1. I⁻ formation from gaseous CHBrI$_{2}$ by electron-induced ion-pair dissociation, leaving CHBrI⁺: B2GP-PLYP-D3(BJ)//ωB97X-D3(BJ) (remark: not checked against measurements) thermochemical threshold energy at 0 K 6.86 eV
2. F⁻ formation from gaseous CHFI$_{2}$ by electron-induced ion-pair dissociation, leaving CHI$_{2}$⁺: r²SCAN-D4//ωB97X-D3(BJ) (remark: not checked against measurements) thermochemical threshold energy at 0 K 8.83 eV